First-principles data

compound	symmetry	system	functional	remark	result
1T-VS2	P-3m1	-1.2% uniaxial strain along [11-20]	r2SCAN-L	-	magnetization M 0.3 μB/atom
Mo2AlC MAX phase	P6_3/mmc	-	PBEsol	-	phonon-limited basal-plane resistivity at 300 K 11.54 μΩ-cm; phonon-limited electrical resistivity ρ_c at 300 K 31.78 μΩ-cm; electron-phonon coupling constant λ 0.339; electron mean free path at 300 K 7.883 nm
NbPt6Sn	P4/mmm	-	r2SCAN+SOC	-	volume 16 Å³/atom
AuCuZn2	Pmmn	-	HSE06	-	calculated bandgap 0.0 eV
CsO2Cl	Cmcm	-	LDA	-	volume 21 Å³/atom
In2SnO5	Cmcm	-	PBEsol	-	total (electronic + ionic) dielectric constant 11
CdMgPt2Al	I-4m2	-	optPBE-vdW	without LO-TO splitting	maximum zone-center phonon frequency (no LO-TO splitting) 375 cm⁻¹
PtCuAl	P-3m1	-	SevenNet-0 (machine-learned potential)	-	minimum optical phonon frequency ω_min at the Γ point (imaginary modes negative) 42.16 cm⁻¹
KSnH	Ama2	-	BLYP	-	volume 31 Å³/atom
LaOsSi3	I4mm	-	r2SCAN	-	ΔH_f -0.7 eV per atom
VTa2	P-3m1	on the lattice of VMo2	LAK	-	density of states within about 0.2 eV of the Fermi energy 1.307 states/eV per atom; average electron speed at the Fermi level 3.661 10⁵ m/s
Li3SbS3Te	R3m	-	PBEsol	-	volume 30 Å³/atom
PdAgC2	P6_3/mmc	-	MACE-MPA-0 (machine-learned potential)	doubtful: it relaxed to a cell whose proportions differ from the given one's by over 8%	volume 14 Å³/atom
MgRh5	P-62m	+1% biaxial strain in the (0001) plane	r2SCAN	-	calculated bandgap 0.0 eV
GeSi5C6	Pmm2	-	PBEsol	-	G_Hill 180.5 GPa; VRH Young's modulus 423.1 GPa; polycrystalline Poisson's ratio ν (Hill average) 0.172; Vickers hardness (empirical model) 27.25 GPa; speed of sound (longitudinal, polycrystalline) 11.06 km/s
TaWV2P4	Fmm2	-	r2SCAN	-	volume 14 Å³/atom